DFT results

rhombohedral Pt3Ba (R-3m, No. 166), (10-10) slab, 3.9 Å film by HSE06 hybrid DFT => E_vac − EF 2.94 eV
AlAgZr, (100) slab, about 11 Å thick, with Pd for the outermost Ag by r2SCAN meta-GGA => E_vac − EF 3.88 eV
ZnCu2PdY4, (11-20) slab, about 7 Å thick ({110} on the underlying cubic axes), with Au for the outermost Cu by HSE06 hybrid DFT => E_vac − EF 3.42 eV
tetragonal Zn3Zr2 (P4/mbm, No. 127), (1 0 0) slab, 6.5 Å film by r2SCAN meta-GGA => E_vac − EF 3.26 eV
tetragonal CoRu2Sc3 (P4/mmm, No. 123), (1 1 0) slab, 8.9 Å film by vdW-DF3-opt1 => E_vac − EF 4.22 eV
rhombohedral AmRbO2F2 (R-3m, No. 166), (11-20) slab, 8.5 Å film by DFT (PBEsol) (remark: doubtful) => E_vac − EF 3.45 eV
rhombohedral Cu2Ag3 (R-3m, No. 166), (10-11) slab, 12.0 Å film by r2SCAN meta-GGA => E_vac − EF 4.21 eV
monoclinic La6Te3SeS2 (C2/m, No. 12), (0 1 0) slab, 12.9 Å film by DFT (PBEsol) => E_vac − EF 2.57 eV
Sb3Te2 (R-3m), (11-20) surface, 10.5 Å film by DFT (PBEsol) => E_vac − EF 4.58 eV
Ni5Rh4, (100) slab, about 8 Å thick ({110} on the underlying cubic axes), with Pt for the outermost Ni by r2SCAN meta-GGA (remark: doubtful) => E_vac − EF 4.52 eV
monoclinic Ga3Co6Fe (P2_1/m, No. 11), (0 1 0) slab, 6.0 Å film by DFT (PBEsol) => E_vac − EF 4.90 eV
monoclinic Bi4AuPd (P2_1/c, No. 14), (0 1 0) slab, 13.6 Å film by DFT (PBEsol) => E_vac − EF 4.01 eV